Calculations on the monoanion [Co(CH2N5)2(OH)(H2O)]⁻ in water solution (tetrahedral, quartet, ligand bound by 2 ring N; ligand, in any protonation state: 5-aminotetrazolate) with ωB97M-V/SMD//B3LYP-D4 with no outer waters yield a HOMO energy of -8.512 eV, a LUMO energy (may be a diffuse state) of 0.780 eV, a continuum solvation energy of -304.0 kJ/mol and a dipole moment (about the center of mass) of 10.99 D.

Calculations on the monoanion [Mn(C6H4O2)(OH)(H2O)2]⁻ in water solution (distorted trigonal bipyramidal, sextet, ligand bound by 2 phenolic O; ligand, in any protonation state: catecholate) with ωB97M-V/SMD//B3LYP-D4 with no outer waters yield a HOMO energy of -6.825 eV, a LUMO energy (may be a diffuse state) of 0.693 eV, a continuum solvation energy of -364.5 kJ/mol and a dipole moment (about the center of mass) of 11.10 D.

With ωB97M-V/SMD//B3LYP-D4 with no outer waters, we obtain for aqueous [TiCl3(H2O)3] (octahedral, doublet) a HOMO energy of -8.582 eV, a LUMO energy (may be a diffuse state) of 0.105 eV, a continuum solvation energy of -142.6 kJ/mol and a dipole moment of 10.80 D.

Calculations on Bi(C2H4NO2)(OH)(H2O)3⁺ (aq) (pentagonal pyramidal, singlet, ligand bound by 1 amine N and 1 carboxyl O; ligand, in any protonation state: glycinate) with ωB97M-V/SMD//B3LYP-D4 with no outer waters yield a HOMO energy of -10.269 eV, a LUMO energy (may be a diffuse state) of 0.623 eV, a continuum solvation energy of -423.4 kJ/mol and a dipole moment (about the center of mass) of 17.70 D.